Simulation summary

According to r2SCAN+rVV10, monoclinic KMnNpTe3 (P2_1/m) has a magnitude of ms(Mn) with SOC of 4.22 Bohr magnetons and a magnitude of ms(Np) with SOC of 3.65 Bohr magnetons.

According to r2SCAN, orthorhombic Y2GeSi2 (Immm) has an interband part of Im ε(ω) at a photon energy of 0.5 eV of 50, an interband part of Im ε(ω) at a photon energy of 0.75 eV of 39, an interband part of Im ε(ω) at a photon energy of 1 eV of 36, an interband part of Im ε(ω) at a photon energy of 1.25 eV of 32, an interband part of Im ε(ω) at a photon energy of 1.5 eV of 29 and an interband part of Im ε(ω) at a photon energy of 2 eV of 22.

At the r2SCAN+rVV10 level, monoclinic Cs2Pu3S6 (C2/m) shows a spin splitting between the valence band edges of 1.70 eV and a spin splitting between the conduction band edges of 1.48 eV.

According to r2SCAN, BiInF4 (I41/amd) has an energy separation ΔE to the next valence band of 0.64 eV.

At the r2SCAN level, monoclinic Mg8IrBi2 (C2/m) shows a real part of the relative permittivity at 633 nm of 4.0 and an imaginary dielectric function ε2(633 nm) of 27.

At the r2SCAN level, CoZn3 (I4/mmm) shows a shear modulus of elasticity of 57.3 GPa, an elastic modulus of 149 GPa, a negative ratio of transverse to axial strain of 0.30, a density ρ of 8.37 g/cc, a K of 126 GPa and a universal anisotropy index A^U of 1.7.

According to r2SCAN, tetragonal ZrV2Ru3 (P4/mmm) has an EFG Vzz (Zr) of -8.06 ×10²¹ V/m², a Zr quadrupolar asymmetry parameter ηQ of 0.00, a size of the Zr NMR quadrupolar coupling CQ of 34.3 MHz, a highest NQR transition frequency for Zr of 10.3 MHz, an EFG Vzz (V) of 1.54 ×10²¹ V/m² and a V quadrupolar asymmetry parameter ηQ of 0.00.

According to r2SCAN, orthorhombic Nb2PtZn (Pmmm) has a per-atom electron population of the occupied Nb(4d) states of 4.5, a normalized first moment of the occupied Nb 4d projected density of states about EF of -2.33 eV, a per-atom electron population of the occupied Pt(5d) states of 8.8, a normalized first moment of the occupied Pt 5d projected density of states about EF of -4.25 eV, a per-atom electron population of the occupied Zn(3d) states of 9.9 and a normalized first moment of the occupied Zn 3d projected density of states about EF of -7.41 eV.